{"formula": "Al3Zr", "sg": "Pm-3m", "case": "Cl on Zr's site", "xc": "r2SCAN", "Ω_rel (supercell size: 216 sites) [Å³]": 2.7, "shortest defect–Al distance [Å]": 2.84, "QTAIM charge of the Cl defect atom [e]": -1.09}
{"formula": "wurtzite AlN", "sg": "P6_3mc", "case": "complex of substitutional Li on the Al site and a vacant N site, most favourable atomic arrangement for each defect charge", "xc": "DD-r2SCAN", "remark": "not checked against measurements", "relaxation volume in charge state 0 [Å³]": 4.1, "dE_f/dε for biaxial strain in the (001) plane, tension positive, q = 0 [meV/%]": -110, "dE_f/dε for uniaxial stress ∥ [100] (ε > 0 in tension, q = 0, min. over orientations) [meV/%]": -41, "dE_f/dε for uniaxial stress ∥ [100] (ε > 0 in tension, q = 0, max. over orientations) [meV/%]": -35}
{"formula": "Al", "sg": "Fm-3m", "case": "Au on Al's site at the coherent twin boundary on (111)", "xc": "r2SCAN (VASP)", "defect relaxation volume away from the fault, in the bulk-like region [Å³]": 0.4}
{"formula": "quartz (SiO2)", "sg": "P3_221", "case": "substitutional Sc on the Si site, most favourable atomic arrangement for each defect charge", "xc": "HSEsol", "remark": "not checked against measurements", "V_rel (q = -1, E_F = VBM) [Å³]": 23.9, "relaxation volume for q = -1, E_F at the CBM [Å³]": 7.3, "∂E^f/∂ε_biax, (001) plane, tensile ε > 0, q = -1, E_F = VBM [meV/%]": -95, "dE_f/dε for uniaxial stress ∥ [100] (ε > 0 in tension, q = -1, E_F = E_VBM, min. over orientations) [meV/%]": -66, "upper limit over orientations of the formation energy vs. tensile strain slope, uniaxial stress along [100], charge -1, Fermi energy at the valence band edge [meV/%]": 6}
{"formula": "zinc-blende SiGe", "sg": "F-43m", "case": "interstitial vanadium (V, which isn't a vacancy), an ordered alloy, in the lowest form on its migration path", "xc": "HSE06", "remark": "not checked against measurements", "V_rel (q = +2, E_F = VBM) [Å³]": 10.8, "relaxation volume for q = +2, E_F at the CBM [Å³]": 5.2}
{"formula": "Si-I", "case": "complex of a H interstitial and an O interstitial, most favourable atomic arrangement for each defect charge", "xc": "r2SCAN", "V_rel (q = +1, E_F = VBM) [Å³]": 17.0, "relaxation volume for q = +1, E_F at the CBM [Å³]": 14.2, "minimum dE_f/dε over defect orientations for biaxial tensile strain in the (001) plane, q = +1, E_F at the VBM [meV/%]": -133, "maximum dE_f/dε over defect orientations for biaxial tensile strain in the (001) plane, q = +1, E_F at the VBM [meV/%]": -124, "dE_f/dε for uniaxial stress ∥ [110] (ε > 0 in tension, q = +1, E_F = E_VBM, min. over orientations) [meV/%]": -104, "upper limit over orientations of the formation energy vs. tensile strain slope, uniaxial stress along [110], charge +1, Fermi energy at the valence band edge [meV/%]": -12}
{"formula": "MnP-type NiSi", "sg": "Pnma", "case": "complex of substitutional Co on the Ni site and a vacant Ni site, at the global minimum of its migration energy profile", "xc": "RPBE", "remark": "a rival form or path lies close; not checked against measurements", "defect relaxation volume [Å³]": -5.7}
{"formula": "baddeleyite (ZrO2)", "case": "substitutional Ta on the Zr site, most favourable atomic arrangement for each defect charge", "xc": "DD-r2SCAN", "remark": "not checked against measurements", "relaxation volume in charge state 0 [Å³]": -1.8}